First-principles data

crystal; symmetry; case; functional; mean bond length d_N–Ga from the defect N to its 3 nearest Ga atoms (64-atom host supercell, 1×1×1 k-mesh) [angstrom]; Mg-N bond distance at the defect in the 64-site cell with one k-point [angstrom]
zinc-blende gallium phosphide; F-43m, cubic; Mg at the Ga position adjacent to N at the P position (Mg_Ga–N_P), charge state -1, C_3v symmetry; PBEsol at r²SCAN's lattice; 2.008; 2.112